1. Si(111):F with a single F on every topmost Si atom, surface Si atom (bonded to 3 Si, and to Cl of the adsorbate; 1.6 Å below the adsorbate-free surface's top heavy atom) beside reacted ZrCl4 (split into Cl3FZr (with F from the slab, on F) and Cl (on Si)), surface concentration Γ = 0.87 nm⁻²: r2SCAN on r2SCAN+rVV10 geometries (remark: an idealized termination; other products may be lower) Bader charge of Si (ground state) 0.65 e, Bader charge of Si (with the core hole, counting its charge) -0.57 e
2. Mg substituting for the Ga of a Ga dangling bond with three N back-bonds near the interface of Si3N4 on the polar faces of Al0.25Ga0.75N, in Al0.25Ga0.75N, 0.6 Å from the metal-polar Al0.25Ga0.75N(0001)/Si3N4 interface (no. 1): DFT (r2SCAN) (remark: one site in one model; a metastable level in HSE06; the defect moves or rebonds away from this site; the same calculation in HSE06 missed its lab check) transition level above valence band of Al0.25Ga0.75N (-1/-2) 2.54 eV
3. α-cristobalite SiO2(101) surface with 4.9 single silanol groups per nm², Cl atom (in Cl2H2NV; bonded to V; one of 2 alike) of the adsorbed product of the step O-VCl3* + NH3 → O-VCl2(NH2)* + HCl (earlier: VCl4 binds at O-H and loses Cl as HCl), surface concentration Γ = 0.61 nm⁻²: PBEsol ΔSCF on r2SCAN+rVV10 geometries (remark: not checked against measurements; the product may have lower forms) core-level Cl 2p3/2 binding-energy shift (relative to Cl bonded to H in gaseous HCl) -2.50 eV
4. rhodium (space group Fm-3m), randomly distributed substitutional W on Rh sites, defect-to-lattice-site ratio 5.8:100: r2SCAN on PBEsol geometries density of states at the Fermi level 1.1 states/(eV atom)
5. non-crystalline In–Ga–Zn oxide with [In]:[Ga]:[Zn] = 3:2:1, Ga atom (bonded to 4 O; 3.27 Å from the defect) at an O vacancy with one H 2.8 Å away (charge -1; as H on metal; the missing O was bonded to 4 In; the metals nearest to the vacant site are In at 1.7 Å, In at 2.0 Å, In at 2.2 Å, In at 2.4 Å and Ga at 3.4 Å): HSE06 on r2SCAN geometries (remark: such values missed their lab check; a learned potential made the glass; it may ionize in a larger cell; metals trap two of the electrons, and in HSE06 such forms are almost never as stable as charge +1) quadrupole coupling C_Q of ⁷¹Ga 12.2 MHz
6. fluorinated monoclinic ZrO2(001), with 7.5 bridging F per nm², etch step *ZrF2 + *O + HF(g) + HF(g) → *ZrF2-F + *O-H + HF(g) (HF splitting its H-F bond over ZrF2 and O, with a second HF as the proton's relay), supercell cross-section 1.07 nm²: r2SCAN+rVV10 zero-point correction to the co-adsorption energy of both molecules before reaction 0.16 eV, zero-point correction to the reaction energy (from the separated reactants to the separated products) 0.10 eV
7. unmodified ZrN (100) surface, ordered monolayer of the thiol C12H26S (R-SH → RS* + ½ H2, R = dodecyl), surface density 4.77 molecules per nm², 1 in each cell: optB88-vdW on rev-vdW-DF2 geometries (remark: not checked against measurements; noisy by about 0.05 eV) work function of the uncoated surface 2.71 eV
8. bare m-HfO2(001) surface, Cl atom (in ClF; bonded to F, and to O of the surface) of reacted ClF3 (split into ClF (on O) and 2 × F (on Hf)), surface concentration Γ = 0.95 nm⁻²: r2SCAN on r2SCAN+rVV10 geometries (remark: the surface is metastable, as it has a lower form; other products may be lower; less sure, as electrons probably drifted into a level that the hole pulls down) Bader charge of Cl (with the core hole, counting its charge) 1.05 e, adsorbate's gain of Bader electrons with the core hole (which overstates the charge transfer) 0.88
9. interstitial O near the interface of Al2O3 on GaN(0001), 2.9 Å into the amorphous Al2O3 from interface 2, the N face, (000-1), of GaN against Al2O3, bonded to 2 Al + 1 O at charge 0, bonded to 4 Al at charge -2, Fermi level at the VBM of GaN, against O2 molecules: DFT (r2SCAN) (remark: one site in one model; not checked against measurements) formation energy (charge 0) 0.92 eV
10. magnesium oxide (space group Fm-3m), Tc replacing Mg, net spin moment: 2 μB for charge +1, 1 μB for charge 0: DFT (r2SCAN) (remark: such values missed their lab check) relaxation energy (charge +1, from the geometry of charge 0) 1.14 eV, Huang Rhys factor (charge +1, from the geometry of charge 0) 14, effective phonon energy (charge +1, along the +1/0 configuration coordinate) 76 meV, relaxation energy (charge 0, from the geometry of charge +1) 1.17 eV, Huang Rhys factor (charge 0, from the geometry of charge +1) 15, effective phonon energy (charge 0, along the +1/0 configuration coordinate) 75 meV
11. 4H-silicon carbide (space group P6_3mc), F replacing C paired with vanadium replacing Si, 4H polytype, charge 0, spin 1, on the hexagonal site of Si and the quasi-cubic site of C, about Cs symmetry, nucleus: Si with 4 C at 1.85 to 1.91 Å, 3.07 Å from the atom with the most spin, mean of 2 alike: r2SCAN on HSE06 geometries net spin on the atom (in its Voronoi cell) 0.011 electrons
12. NH4⁺-assisted cleavage by F⁻ of the Si–O bond in a Si(OH)F2-OSi(OH)3 cluster representing SiO2 in water, associative mechanism, 3 additional explicit waters, preformed etchant complex at 1 mol/L: ωB97M-V/C-PCM//B3LYP-D4 (remark: this method missed its lab check; the change with temperature is unreliable) log10 of the Eyring rate per bond in s⁻¹ (80 °C, 1 mol/L of preassociated etchant) 1.4
13. Ir_1 on clean InP(110): DFT-PBEsol (remark: the same calculation in r2SCAN+rVV10 missed its lab check on barriers; the adatom is metastable, as it's lower once it enters or rearranges the surface; it may sink or react before it hops; it lies within the top layers, so is no ordinary adatom) hopping diffusion barrier in the second easiest direction 1.217 eV
14. the gas-phase ion-pair formation e⁻ + YCp2(SiH3) → YCp(SiH3)⁺ + Cp⁻ + e⁻: ωB97M-V//ωB97X-D3(BJ) (remark: not checked against measurements) thermochemical threshold energy at 0 K 8.48 eV
15. slab model of the orthorhombic Pca21 Hf0.5Zr0.5O2 (001) surface (free-standing, 6 cation layers), bulk P ∥ c, alternating Hf/Zr planes, unpassivated, faces labeled by P as cut: r2SCAN+rVV10 (remark: not checked against measurements; the film left that phase as it relaxed, and what it became depends on the search) vacuum level at the polarization's positive face minus that at its negative face 0.00 eV
16. an extra S atom in amorphous TiSi, mean over cells, most stable site half filled in equilibrium with ideal triplet S2 gas: RPBE on rescaled r2SCAN geometries (remark: not checked against measurements; a site's energy may be too low, if the glass itself settled; a most stable site has a host atom moved to another place, and a lower one may have been missed; a learned potential made the glass) log10 of the gas pressure in bar (25 °C) -49.1, log10 of the gas pressure in bar (100 °C) -37.2, log10 of the gas pressure in bar (400 °C) -16.3
17. non-crystalline In–Ga–Zn oxide with [In]:[Ga]:[Zn] = 1:3:2, O atom (neighbours Ga at 1.91 Å (which has 5 O), Ga at 1.92 Å (4 O), Zn at 1.97 Å (4 O), Ga at 2.28 Å (5 O); 3.67 Å from the defect) at interstitial H (charge -1; as H on metal; nearest metals Ga at 1.8 Å, Zn at 1.8 Å, Zn at 2.8 Å, In at 2.9 Å and Ga at 3.1 Å): LAK ΔSCF on r2SCAN geometries (remark: not checked against measurements; a learned potential made the glass; usually not the lowest form at this charge; without the cell's charged background, about 0.2 eV higher per unit of positive charge) core-level O 1s binding-energy shift (relative to its element's mean in the defect-free film) -0.63 eV
18. gaseous Se(NHMe)(NEtMe)⁺, doublet, cation of: (ethylmethylamido)(methylamido)selenium: ωB97X-D3(BJ) (remark: the ion is at best metastable) zero-point energy 4.529 eV
19. amorphous Ga-Zn-O with Ga:Zn = 2:1, O atom (bonded to 2 Ga and 1 Zn; 3.67 Å from the defect) at an O vacancy (charge +2; the missing O was bonded to 2 Ga and 1 Zn; nearest metals Zn at 2.2 Å, Ga at 2.9 Å, Ga at 3.4 Å, Ga at 3.4 Å and Zn at 3.4 Å): DFT (r2SCAN) (remark: such values missed their lab check; a learned potential made the glass; includes a lasting rearrangement of the glass) quadrupole coupling C_Q of ¹⁷O 5.27 MHz, field-gradient asymmetry η 0.49
20. clean c-TaN(100) with a distorted structure, surface Ta atom (bonded to 4 N, and to Cl of the adsorbate; 0.1 Å above the adsorbate-free surface's top heavy atom) beside reacted SiCl2 (split into ClSi (on N and Ta) and Cl (on Ta)), surface concentration Γ = 0.65 nm⁻²: RPBE ΔSCF on r2SCAN+rVV10 geometries (remark: its lab check passed, but had no case like this; the thin slab distorts; the surface is metastable, as it has a lower form; includes a rearrangement of the slab; the slab is probably too thin, so it may be 0.4 eV off; its calibration, in a metal, may not carry over; other products may be lower) core-level Ta 4f7/2 binding energy (from the Fermi level, calibrated to one measured line) 23.89 eV
21. CF4 adsorbed on bare Ti(0001), coverage 0.84 per nm², intact: r2SCAN+rVV10 (remark: the program warned about an electronic state; the slab's magnetism is unchecked; the slab's magnetism is probably much exaggerated) work function change on adsorption -0.10 eV, magnitude of the adsorbate's Hirshfeld spin moment 0.07 μB
22. iodine transfer from cyclo[CH(SiI2)CHCHCHCH]* to the mixed Si–Ti-terminated C54-TiSi2(131) surface (axes a < b < c), giving cyclo[CH(SiI)CHCHCHCH]* + I*: harmonic transition-state theory on rev-vdW-DF2 (remark: this method missed its lab check on barriers) log10 of the forward rate constant in s⁻¹ (200 °C) 10.1, log10 of the forward rate constant in s⁻¹ (300 °C) 10.5, log10 of the forward rate constant in s⁻¹ (400 °C) 10.7, log10 of the backward rate constant in s⁻¹ (300 °C, per site at unit coverages) 4.8
23. monoclinic-phase (001) HfO2 on top of a-SiO2, O vacancy (charge +2; 4.9 Å into the amorphous SiO2 from the interface; nearest its centre are O at 2.1 Å, Si at 2.2 Å and Si at 2.3 Å) in a stack: PBEsol on HSE06 geometries (remark: atoms' shifts narrowly missed their lab check; one small model of the interface) initial-state O 1s binding-energy shift caused by the defect (one atom 2.1 Å from the defect's centre) 2.94 eV, initial-state Si 2p binding-energy shift caused by the defect (one atom 2.2 Å from the defect's centre) 2.97 eV, initial-state Si 2p binding-energy shift caused by the defect (one atom 2.3 Å from the defect's centre) 2.97 eV, initial-state O 1s binding-energy shift caused by the defect (one atom 2.4 Å from the defect's centre, the lower in value of 2 sorts there) 2.97 eV, initial-state O 1s binding-energy shift caused by the defect (one atom 2.4 Å from the defect's centre, the higher in value of 2 sorts there) 3.03 eV, initial-state O 1s binding-energy shift caused by the defect (one atom 2.7 Å from the defect's centre) 2.63 eV
24. wurtzite GaN co-doped with Zn (6.25% of cation sites) and W (2.08% of cation sites), σ = 0, Ga44Zn3WN48 SQS (one configuration), homogeneous P reversal, wurtzite → h-BN-like → inverted wurtzite: r2SCAN+rVV10 (remark: not checked against measurements) switching barrier 429.9 meV per formula unit, energy of the reversed state relative to the start, with the dopants left in place -3.4 meV per formula unit, spontaneous polarization (half the charge switched along c) 133.1 μC/cm²
25. product complex for the gas-phase protonolysis reaction GaF3 + HBr → GaBrF2 + HF, spin multiplicity 1: r2SCAN-D4//ωB97X-D3(BJ) (remark: not checked against measurements) enthalpy at 298 K relative to the separated reactants -98.0 kJ/mol
26. orthorhombic (Pca2_1) Hf0.5Zr0.5O2(001) ferroelectric capacitor with W(110) electrodes at zero bias, thickness: 8 cation planes, alloy: ordered, electrodes: bcc W strained to the film, model: abrupt, single-domain, P reference: cubic fluorite, top interface: 100% Al on the outermost cation sites and 1/2 O removed per site, P direction: bottom to top: PBEsol with a finer k-mesh on r2SCAN+rVV10 geometries (remark: the same calculation in HSE06 missed its lab check) electron barrier (interface that the polarization points toward) 1.43 eV
27. SiHMe3 adsorbed on bare Ni(111), coverage 1.20 per nm², intact: r2SCAN+rVV10 (remark: at best metastable, as a reacted form is lower in r2SCAN+rVV10) shortest nonbonded distance from adsorbate H to surface Ni 2.35 Å
28. clean Ir(111) single-crystal surface, ordered monolayer of the carboxylic acid C11H5F17O2 (R-COOH → RCOO* + ½ H2, R = 1H,1H,2H,2H-perfluorodecyl), surface density 2.24 molecules per nm², 1 in each cell: rev-vdW-DF2 number of gauche bonds in the tails 0 per cell, mean number of bonds to the surface 2 per molecule, mean bond length from the molecule's O to the surface's Ir 2.10 Å
29. Pd at the coincidence interface of Mo(110) with Ru(0001), substituting for Mo 1.2 Å from the interface plane, one solute atom per 1.05 nm², matched at 15:16 surface cells, rotated by 24.7°, Ru strained by 3% and 0.9%: DFT (r2SCAN) (remark: not checked against measurements; an idealized interface, with no sites tried inside the Ru) segregation energy from a substitutional site in bulk Mo (negative if bound) -0.48 eV
30. uncovered (110) face of molybdenum, surface Mo atom (bonded to 10 Mo, and to N of the adsorbate; 0.1 Å above the adsorbate-free surface's top heavy atom) beside intact adsorbed SiH2(NMe2)2, surface concentration Γ = 0.89 nm⁻²: r2SCAN ΔSCF on r2SCAN+rVV10 geometries (remark: its lab check passed, but had no case like this) core-level Mo 3d5/2 binding energy (from the Fermi level, calibrated to one measured line) 227.85 eV, core-level Mo 3d5/2 binding-energy shift (relative to the substrate's own line) -0.05 eV, initial-state part of the Mo 3d5/2 shift (relative to the substrate's own line) 0.10 eV, final-state (screening) part of the Mo 3d5/2 shift (relative to the substrate's own line) -0.15 eV
31. reaction RuCp2* → Ru(cyclo[CCHCHCHCH])(Cp)* + H* on Ru(10-15) precovered with 1.8 (Cp) per nm², cell cross-section 1.69 nm^2: RPBE//rev-vdW-DF2 (remark: an adsorbate's ring lies on the surface, and has nearly left its metal; the reactant is unbound in this method, so this means little) activation barrier from the adsorbed reactant 0.39 eV
32. gas-phase abstraction Ru(CH2CHCH2)2(cod) + CH3 → Ru(cyclo[CH2CH2CHCHCH2CHCHCH])(CH2CHCH2)2 + CH4, cod: 1,5-cyclooctadiene: r2SCAN-D4//ωB97X-D3(BJ) (remark: the same calculation in ωB97M-V missed its lab check on transition metals' reaction enthalpies) reaction enthalpy at 298 K -35.0 kJ/mol